Calculated properties

When HfMnIr2 (space group Fm-3m) is calculated with r²SCAN+rVV10, the density of states within about 0.2 eV of the Fermi energy is 0.221 states/eV per atom, the average Fermi velocity is 4.504 10⁵ m/s, the electron spin polarization in an energy window around EF is 70.85 % and the maximum atom-resolved spin moment is 4.140 μ_B.

When a (100)-oriented slab of LaSnO (≈10-Å-thick layer with the outermost La substituted by Lu, indices in the ordered crystal's lattice basis) is calculated with DFT-HSE06, the density of states within about 0.2 eV of the Fermi energy is 0.189 states/eV per atom.

We ran DFT-r2SCAN on the (101) surface of Y5CuGa4 (space group P4/mmm) (10.2 Å thick layer) and found that its density of states within about 0.2 eV of the Fermi energy is 0.783 states/eV per atom.

We ran mBEEF on the (110) surface of ZrPtPdIn (space group F-43m) (9.3 Å film) and found that its density of states within about 0.2 eV of the Fermi energy is 0.591 states/eV per atom.

We ran DFT (LDA) on a (0001)-oriented slab of Mg3YCu3 (≈9-Å-thick layer with the outermost Mg substituted by Cd, indices in the ordered crystal's lattice basis) and found that its density of states within about 0.2 eV of the Fermi energy is 0.537 states/eV per atom.

We ran PBEsol+D3 on AuGa (space group Pnma) and found that its density of states within about 0.2 eV of the Fermi energy is 0.237 states/eV per atom.

We ran vdW-DF3-opt2 on the (11-20) surface of TaWMo2C4 (space group P3m1) (5.8 Å thick layer) and found that its density of states within about 0.2 eV of the Fermi energy is 0.594 states/eV per atom.

We ran HSEsol on the (110) surface of RuCoGaGe (space group F-43m) (4.2 Å thick layer) and found that its density of states within about 0.2 eV of the Fermi energy is 0.303 states/eV per atom, its electron spin polarization in an energy window around EF is -10.58 % and its maximum atom-resolved spin moment is 1.769 μ_B.

We ran r²SCAN+SOC on the (110) surface of Ta3Ru (space group Fm-3m) (9.0 Å thick layer) and found that its density of states within about 0.2 eV of the Fermi energy is 0.888 states/eV per atom.

We ran DFT-HSE06 on the (001) surface of BaCuSi (space group P213) (13.1 Å film) and found that its density of states within about 0.2 eV of the Fermi energy is 0.465 states/eV per atom.

We ran rVV10 on the (110) surface of L21 MgNi2Sb (10.8 Å thick layer) and found that its density of states within about 0.2 eV of the Fermi energy is 0.534 states/eV per atom.

We ran DFT-PBEsol on the (11-20) surface of Sn3Ge4C (space group P3m1) (10.1 Å thick layer) and found that its density of states within about 0.2 eV of the Fermi energy is 0.271 states/eV per atom.